Computed values

DFT-PBEsol run on VSe₂ (vanadium(IV) selenide) in P3̄m1, two-dimensional crystal, 1 layer thick (remark: doubtful) finished: net magnetic moment = 0.13 μB/atom
RPBE run on Ni2Cu3 in R-3m, (10-11) surface, 8.7 Å film finished: net magnetic moment = 0.14 μB/atom
optB88-vdW run on TiTaO₄ in Cmmm finished: net magnetic moment = 0.10 μB/atom
DFT (LDA) run on LiMnPO4 in I-4, (100) surface, 4.8 Å film finished: net magnetic moment = 0.71 μB/atom
DFT (LDA) run on MnNiCl₂I₂ in Cm, two-dimensional crystal, thickness of 2 layers finished: net magnetic moment = 1.11 μB/atom
DFT-PBE run on Nb (columbium), thin film exposing the (110) face, thickness ≈ 12 Å, Mn substituted for the outermost Nb finished: net magnetic moment = 1.39 μB/atom
DFT-PBE run on RuCo₂ in P3̄m1 (remark: not the ground state) finished: net magnetic moment = 0.91 μB/atom
DFT-PBE run on CrFeTe₂(101̄0) surface in P3̄m1, film 10.4 angstroms in thickness finished: net magnetic moment = 1.15 μB/atom